{"compound": "clean TiN(100)", "system": "reaction SiMe2(NMe2)2 → C6H17N2Si* + H* (by C-H scission, with the H going to the surface's N; SiMe2(NMe2)2 = bis(dimethylamino)dimethylsilane), simulation cell cross-section 1.16 nm²", "method": "r2SCAN+rVV10", "H-N distance at the transition state (a bond that the reaction forms) [Å]": 1.22, "C-H distance at the transition state (a bond that the reaction breaks) [Å]": 1.54, "lower bound on the transition state's imaginary frequency [cm-1]": 993}
{"compound": "β-Si3N4(10-10) surface with 4.5 NH2/nm² and 4.5 NH/nm²", "system": "reaction N-H* + Hf(NMe2)4 → N-Hf(NMe2)3* + HNMe2 (first ligand exchange), periodic surface cell, 1.32 nm²", "method": "r2SCAN+rVV10", "H-N distance at the transition state (a bond that the reaction forms) [Å]": 1.48, "Hf-N distance at the transition state (a bond that the reaction forms) [Å]": 2.32, "N-H distance at the transition state (a bond that the reaction breaks) [Å]": 1.17, "Hf-N distance at the transition state (a bond that the reaction breaks) [Å]": 2.43, "lower bound on the transition state's imaginary frequency [cm-1]": 470}
{"compound": "(101) surface of α-cristobalite SiO2 at a coverage of 4.9 NH2 nm⁻²", "system": "reaction N-H* + SiH3(NiPr2) → N-SiH3* + HNiPr2 (first ligand exchange), slab area 1.63 nm² per cell", "method": "r2SCAN+rVV10", "remark": "the surface is metastable, as it has a lower form", "H-N distance at the transition state (a bond that the reaction forms) [Å]": 1.19, "Si-N distance at the transition state (a bond that the reaction forms) [Å]": 2.26, "N-H distance at the transition state (a bond that the reaction breaks) [Å]": 1.41, "Si-N distance at the transition state (a bond that the reaction breaks) [Å]": 1.86, "lower bound on the transition state's imaginary frequency [cm-1]": 857}